Calculated properties

AgSbF4 [Pmn21] by HSE06@PBE => calculated minimum vertical band gap 4.362 eV
IF5 [Cmc21] by DD-r2SCANH => calculated minimum vertical band gap 9.628 eV
InGa3Sb3As [R3m], -2% axial strain in the [11-20] direction by HSE => calculated minimum vertical band gap 0.494 eV
AlHf2NbO8 [I-4m2], -2.4% biaxial (001) strain at constant perpendicular cell length by DD-RSH-CAM => calculated minimum vertical band gap 5.285 eV, median energy of optical transitions 11.61 eV
C4H4N8O2 [P21/c], pressure: 6 GPa by rVV10 => calculated minimum vertical band gap 1.954 eV
Pb2Sc2O5 [P4/mmm] by HSE => calculated minimum vertical band gap 1.751 eV, direction-averaged hole mass mh (harmonic mean) 0.698 m_e
Cu3TaS3Te [R3m], -2% axial strain in the [1-100] direction by B3LYP => calculated minimum vertical band gap 3.483 eV
Sc4Li4Te7Se [R3m] by r2SCANh => calculated minimum vertical band gap 1.389 eV
C4H16Cl6N2Pt [Immm] by HSE06+D3(BJ) => calculated minimum vertical band gap 3.601 eV
PbHfS3 [Pm-3m] by GGA-PBEsol => calculated minimum vertical band gap 0.868 eV
C3H12GaN [R3m] by SCAN+rVV10 => calculated minimum vertical band gap 6.128 eV
AlTiTaO6 [P42nm] by HSE => calculated minimum vertical band gap 3.621 eV